Crystal & Symmetry & Case & Functional & Remark & Result \\
\hline
trigonal SnPt$_3$Sc$_2$ & P-3m1, #164 & Al$_\text{Sn}$ center, site fraction 1/6 & HSE06 hybrid DFT & - & density of states within about 0.4 eV of the Fermi level 0.373 states/eV per atom \\
monoclinic AlCuTi$_2$(001) slab & P2$_1$/m, #11 & 7.5 Å thick layer & r2SCAN meta-GGA & - & calculated band gap 0.00 eV \\
trigonal TaZr$_2$C$_2$N & P3m1, #156 & B$_\text{C}$ center (next to 3 Ta and 3 Zr), site fraction 1/8 & DFT (PBEsol) & - & substitution energy 0.48 eV \\
Ag2AuIn & P3m1 & (11-20) surface, 4.5 Å film & DFT (PBEsol) & doubtful & density of states within about 0.2 eV of the Fermi level 0.470 states/eV per atom \\
orthorhombic RuUSi & Pnma, #62 & La$_\text{U}$ center, site fraction 1/8 & DFT (PBEsol) & doubtful: the cells may be in different spin or electronic states, so their differences needn't come from the stated change & lattice constant a 7.408 Å; lattice constant b 4.100 Å; lattice constant c 6.600 Å; mean distance from the doped site to its 13 nearest neighbours 3.090 Å; change in volume per atom 3.096 % \\
Ba2HgAsSb & P21/m & - & HSE06 hybrid DFT & - & shortest distance between two atoms 2.570 Å \\
Ni5Al & P-62m & (10-10) surface, 14.9 Å film & HSE06 hybrid DFT & - & net moment 0.56 μB/atom \\
monoclinic PdPt$_4$Rh$_3$ & C2/m, #12 & Ag$_\text{Rh}$ center (next to 8 Pt and 4 Rh), site fraction 1/12 & OFR2 & - & density of states within about 0.4 eV of the Fermi level 1.548 states/eV per atom \\
tetragonal Al$_3$Pt$_2$Rh & P4/mmm, #123 & - & optB88-vdW & - & density of states within about 0.2 eV of the Fermi level 0.385 states/eV per atom \\
tetragonal CuRu$_2$Sc$_3$(110) slab & P4/mmm, #123 & 4.5 Å thick layer & r2SCAN meta-GGA & - & work function 3.87 eV \\
monoclinic Al$_2$Ga$_2$NP$_3$(010) slab & Cm, #8 & 3.7 Å thick layer & HISS & - & electron affinity 3.13 eV \\
GdTe2 & P4/nmm & (100) surface, 8.8 Å film & HSE06 hybrid DFT & - & ionization energy 5.26 eV \\